Simulation summary

Ba3Au2Al4 (C2/m, No. 12); DFT (r2SCAN); wavelength of the reflectance dip 400 nm; minimum reflectance of the dip 42 %
IrSCl (P3m1); r2SCAN+rVV10; closest Ir–S contact distance 2.29 angstrom; closest Ir–Cl contact distance 2.52 angstrom
Ca3Ag4Zn4 (C2/m, No. 12); DFT (r2SCAN); ε1 at 633 nm -15; Im(ε) at 633 nm 7.9
Ta2Ni3Ge (P63/mmc); DFT (r2SCAN); perceptual lightness L* 78; colour parameter a* 2; CIE b* 1; chroma in the CIE L*a*b* colour space 3
Au2CuIn (I-4m2); DFT (r2SCAN); formation energy per atom -0.11 eV atom⁻¹
CaPdSn2 (P2_1/m, No. 11); DFT (r2SCAN); partial DOS of Ca 3d states at EF per eV and Ca atom 0.29; partial DOS of Pd 4d states at EF per eV and Pd atom 0.23; partial DOS of Sn 5s states at EF per eV and Sn atom 0.046; partial DOS of Sn 5p states at EF per eV and Sn atom 0.42
C10H18CaO5 (P-1, No. 2); r2SCAN+rVV10; C44 24.0 GPa; C55 4.9 GPa; C66 9.0 GPa; C14 5.2 GPa; C15 -1.2 GPa; C16 3.4 GPa
FeCuSb2 (P-3m1, No. 164); DFT (r2SCAN); modulus of rigidity (G) 34.4 GPa; Young's modulus 90.7 GPa; transverse contraction ratio 0.32; mass density 7.80 g/cc; bulk modulus under hydrostatic loading 82.7 GPa; elastic anisotropy index Aᵁ 0.27